optPBE-vdW run on FePt2Ni6 (space group C2/m) finished: magnetic moment = 0.76 μB/atom
DFT-HSE06 run on (101̄0) trigonal AgAl₅ surface (space group P3̄m1), thickness t = 5.0 Å finished: electronic density of states near the Fermi level (within about 0.2 eV) = 0.330 states/eV per atom
DFT (LDA) run on Ti4SiC2As (space group P-6m2) (remark: doubtful: it includes the strain energy of another functional's geometry) finished: E_f = -0.96 eV/atom
DFT-r2SCAN run on orthorhombic Sr₂CaPd₃Sb₄ (space group C222), indium substituting for palladium (In_Pd) (8-fold site), 1 of 9 replaced finished: energy of substitution = 0.10 eV
DFT (LDA) run on ZrSnO4 (space group I-4m2), (100) surface, 9.9 Å film finished: theoretical bandgap energy = 2.33 eV
DFT-PBEsol run on orthorhombic BaSc₂HfO₆ (space group Pmc2₁) finished: bulk modulus = 165 GPa
TASK run on MgZn5Te6 (space group P3m1), Ga substituting for Zn (site 2 of 5), 1 in 15 (remark: doubtful) finished: theoretical largest energy gap near the Fermi level = 1.684 eV
DFT-PBEsol run on stannite Cu₂ZnSnSe₄, scandium substituting for tin (Sc_Sn), 1 of 4 replaced finished: energy of substitution = -2.33 eV
DFT-r2SCAN run on In3AlP2Sb2 (space group Fmm2), neutral Sb interstitial, 32-atom cell finished: largest host-atom relaxation distance = 1.036 Å
MACE-MPA-0 (machine-learned potential) run on orthorhombic TaTi₃Ru₄Ni₄Pt₄ (space group Immm) finished: transverse wave speed c_T in a polycrystalline solid = 2.974 km s⁻¹, Θ_D (elastic) = 409.8 K
DFT-HSE06 run on (001) orthorhombic HfCoSi surface (space group Pnma), thickness t = 3.5 Å finished: electronic density of states near the Fermi level (within about 0.2 eV) = 0.491 states/eV per atom
PBEsol+DMFT run on monoclinic MnCrF₅ (space group C2/c) finished: largest long-lived d-shell local moment in the paramagnetic state = 4.911 Bohr magnetons, maximum equal-time d-shell moment = 4.919 Bohr magnetons